Simulation summary

InGaZnO4 (amorphous, low density, 5.24 g/cm³), In atom (bonded to 4 O and 1 H; to 5 O without the defect; 2.09 Å from the defect) at an O vacancy holding one H (charge -1; as H on metal; the missing O was bonded to 1 In and 2 Zn; nearest metals In at 1.7 Å, Zn at 1.8 Å, Zn at 1.9 Å, Zn at 2.5 Å and Zn at 3.2 Å) / HSE06 on r2SCAN geometries (remark: such values missed their lab check, which had only other elements; a learned potential made the glass; metals trap two of the electrons, and in HSE06 such forms are almost never as stable as charge +1) / ¹¹⁵In nuclear quadrupole coupling constant (C_Q): -242 MHz
loss of one I atom from adsorbed AlClI3 to the Al/Rh-terminated RhAl(110) surface, leaving AlClI2* and I* / harmonic transition-state theory on r2SCAN+rVV10//rev-vdW-DF2 (remark: the same calculation in rev-vdW-DF2 missed its lab check on barriers; a pose with a barely broken bond is lower; the saddle is mainly another motion than the bond's breaking; further bonds break past the saddle) / base-10 logarithm of the per-site reverse rate constant in s⁻¹ at 300 °C and unit coverages: 4.9
hexafluorobutadiene adsorbed on α-quartz SiO2(0001) with 9.7 geminal silanols per nm², molecular adsorbate, areal density 0.70 nm⁻² / rev-vdW-DF2//r2SCAN+rVV10 (remark: the same calculation in r2SCAN+rVV10 missed its lab check) / E_ads (negative for stable adsorption): -0.33 eV
amorphous indium zinc oxide with an atomic In:Zn ratio of 5:1, H atom (of a hydroxyl; nearest O at 0.991 and 1.77 Å; its O has In at 2.19 Å (which has 6 O), Zn at 2.24 Å (4 O), In at 2.27 Å (6 O)) at interstitial H (charge -1; as a hydroxyl; nearest metals Zn at 2.1 Å, In at 2.5 Å, In at 2.5 Å, In at 2.6 Å and In at 3.2 Å) / LAK on r2SCAN geometries (remark: such values missed their lab check, which had only other elements; a learned potential made the glass; it may ionize in a larger cell; metals trap two of the electrons, and in HSE06 such forms are almost never as stable as charge +1) / C_Q (e²qQ/h) of ²H: 0.215 MHz / EFG asymmetry parameter η: 0.06